DFT results

Within HSE06 hybrid DFT, Na2ZnGeO4 [Pc] is found to have an a-axis lattice thermal conductivity at 300 K (BTE, HSE06) of 7.21 W/m·K, a lattice thermal conductivity along the b axis at 300 K from the Boltzmann transport equation with HSE06 of 6.10 W/m·K, a c-axis lattice thermal conductivity at 300 K from the Boltzmann transport equation with HSE06 of 7.84 W/m·K, a Λ_50 at 300 K (phonon BTE, HSE06) of 63.3 nm, a mean phonon thermal conductivity κ_ph at 300 K for isotopically pure material (Boltzmann transport, HSE06) of 7.21 W/m·K and a proportion of heat-carrying phonon scattering due to 4-phonon interactions at 300 K (Peierls-Boltzmann equation, HSE06 hybrid functional) of 7.7 %.

LaZnSn [P63/mmc] was studied in r2SCAN meta-GGA, where its principal plasma energy ratio ħω_p,mid/ħω_p,max equals 1, its planar-surface α_s equals 47 %, its light transmittance τ_v of a layer of thickness 10 nm under daylight illumination equals 23 %, its localised surface plasmon Q factor (−ε_1/ε_2) for 250 nm light equals 0.326, its 250 nm reflectivity equals 50 % and its difference in reflectivity between polarization directions at a wavelength of 250 nm equals 11 points.

Within QSGW, cubic barium metastannate [Pm-3m] is found to have a calculated E_gap of 4.21 eV. Experiment gives BaSnO3 (Pm-3m) a band gap of 3.1 eV (perovskite).

Within DD-r2SCANH with spin-orbit coupling, Ba3Lu2O5Te [P4/mmm] is found to have a DD-r²SCANH E_g(min. direct) − E_g(fundamental) of 0.00 eV.